Simulation summary

Crystal  Case  Method  Internuclear distance of the scissile Si–O bond to the leaving group [Å]  Magnitude of the imaginary vibrational frequency [cm⁻¹]  r(Si–F, forming) [Å]  Angle between the incoming and leaving groups at the reaction center [degrees]
first transition state in the aqueous cleavage of the Si-O bond of Si(NH2)2(OH)-OSiH3 (a cluster model of silicon oxynitride) by F⁻  3 further explicit waters, etchant at 1 mol/L, associative path; at this point: Si-F forms  B3LYP-D4/C-PCM  1.663  132  2.433  177